Calculated properties

Crystal	Space group	Case	Method	Remark	Result	lab value
monoclinic Ba₂WPN₅	Pm	-	DFT (r2SCAN)	-	theoretical smallest valence-to-conduction band separation at the same k-point 2.71 eV	-
monoclinic LiAlV₂O₄	P2/m	-	r2SCAN+U	-	net spin moment 0.00 Bohr magnetons per atom	-
La2Th3	I4/mmm	(001) surface	r2SCAN+rVV10	-	specific surface energy 0.79 J m-2	-
orthorhombic CoGe	Pnma	-	DFT (r2SCAN)	-	crystallographic density Dx 8.36 g/cm3; E_coh per atom 4.39 eV atom⁻¹	CoGe (Ni3Sn4 type, C2/m): density 8.24 g/cm³ (pycnometric)
monoclinic Mg₃Fe₁₃V₈O₃₂	C2/m	-	DFT (r2SCAN)	-	maximum atomic magnetic moment μ_max 3.57 μB; energy advantage of parallel spin alignment over the best alternative arrangement -224 meV per magnetic atom	-
S	Pnnm	-	r2SCAN+D4	-	net spin moment 0.00 Bohr magnetons per atom	-
monoclinic Ti₃OsIr	C2/m	-	DFT-PBEsol	-	crystallographic density Dx 11.97 g/cm3; E_compound − E_competing phases 23 meV/atom; electronic density of states at the Fermi level N(EF) 0.79 per eV per atom	-
triclinic ReSi₁₈N₃₀H₁₁	P1	start: r²SCAN	GW (G0W0 from r2SCAN)	-	theoretical VBM–CBM gap 2.82 eV	-
Sc4C3	I-43d	-	diffusion Monte Carlo on cohesion (with LDA's fixed nodes)	-	DMC cohesive energy 5.99 eV atom⁻¹	-
rhombohedral SrSc₂O₂	R3̄m	-	DFT (r2SCAN)	-	maximum atomic magnetic moment μ_max 0.30 μB; saturation magnetic polarisation Js 0.00 T; absolute value of the spin polarization at EF 0.00 %; energy advantage of parallel spin alignment over the best alternative arrangement -7 meV per magnetic atom	-
tetragonal YZr₂Se	P4/nmm	NM calculation	DFT (r2SCAN)	-	volume per atom 24.1 A^3/atom	-
GdBrF	P63mc	(10-12) surface	r2SCAN+rVV10	perhaps lowered by a distortion	specific surface energy 0.39 J m-2	-
orthorhombic WMo₂N₆	Cmcm	-	DFT (r2SCAN)	-	crystallographic density Dx 8.96 g/cm3; E_compound − E_competing phases 55 meV/atom; E_coh per atom 5.72 eV atom⁻¹	-
hexagonal MgHf₂Ta₂C₂	P6₃/mmc	-	DFT (r2SCAN)	-	crystallographic density Dx 11.44 g/cm3; E_compound − E_competing phases 122 meV/atom; E_coh per atom 7.04 eV atom⁻¹; electronic density of states at the Fermi level N(EF) 0.36 per eV per atom	-
monoclinic SrFeAlTiN₂	P2₁/m	-	DFT-PBEsol	-	elastic shear modulus 50 GPa; tensile modulus 133 GPa	-
rhombohedral B₂₄As₃P	R3m	-	derived from diffusion Monte Carlo on cohesion (with LDA's fixed nodes) and from the RPA on formation and cohesion (on r2SCAN's orbitals)	-	RPA underbinding in the cohesive energy 0.35 eV atom⁻¹	-
inverse Heusler Mn₂CoSi	-	-	DFT (r2SCAN)	-	formation energy per atom -0.32 eV atom⁻¹	-
rhombohedral NaMnTe₂	R3̄m	-	DFT (r2SCAN)	-	net spin moment 1.00 Bohr magnetons per atom	-
monoclinic ordered Sr₀.₄Ca₀.₆O	C2/m	-	DFT (r2SCAN)	-	crystallographic density Dx 4.13 g/cm3; E_compound − E_competing phases 27 meV/atom; E_coh per atom 5.50 eV atom⁻¹	-
rhombohedral Al₃VO₇(011̄2) surface	R3	-	DFT (r2SCAN)	may be polar	specific surface energy 1.28 J m-2	-
orthorhombic LaYTiO₅	Pnma	-	DFT (r2SCAN)	-	crystallographic density Dx 5.12 g/cm3; E_compound − E_competing phases 13 meV/atom; E_coh per atom 7.07 eV atom⁻¹	-
monoclinic AgHf₂Se₄	P2/m	-	r2SCAN+rVV10	-	volume per atom 24.1 A^3/atom	-
NaV(SO4)F2	P21/c	-	r2SCAN+U	-	formation energy per atom -2.34 eV atom⁻¹	-
orthorhombic KMnC₄Sb	Immm	-	DFT (r2SCAN)	-	crystallographic density Dx 3.42 g/cm3; E_compound − E_competing phases 14 meV/atom; E_coh per atom 5.52 eV atom⁻¹; electronic density of states at the Fermi level N(EF) 0.11 per eV per atom	-
rhombohedral Co₂Al₂S₅	R3m	-	r2SCAN+rVV10	-	crystallographic density Dx 3.51 g/cm3; E_compound − E_competing phases 25 meV/atom; E_coh per atom 4.56 eV atom⁻¹	-
triclinic Sc(AsF₆)F₂	P1̄	-	HSE06+D3	-	formation energy per atom -2.95 eV atom⁻¹	-
YIn2N3	P-3m1	-	r2SCAN+rVV10	-	formation energy per atom -0.69 eV atom⁻¹	-
Mg10Si3O14F4	Pnnm	-	DFT (r2SCAN)	-	elastic shear modulus 99 GPa; tensile modulus 245 GPa	-
Ca5Ti3Se11	P1	no spin	DFT (r2SCAN)	-	formation energy per atom -1.75 eV atom⁻¹	-
tetragonal YBi₂SbTe₆	P4/mmm	-	r2SCAN+rVV10	-	net spin moment 0.00 Bohr magnetons per atom	-
orthorhombic Be₄SnS₄	Imm2	-	r2SCAN+rVV10	-	crystallographic density Dx 3.24 g/cm3; E_compound − E_competing phases 132 meV/atom; E_coh per atom 4.45 eV atom⁻¹; electronic density of states at the Fermi level N(EF) 0.07 per eV per atom	-
Han purple (BaCuSi₂O₆)	I4₁/acd	-	DFT (r2SCAN)	-	formation energy per atom -2.69 eV atom⁻¹	-